Computed values

[GGA-PBEsol] cubic CsInF3 in No. 225: shear modulus = 12 GPa, Young's modulus (Y) = 32 GPa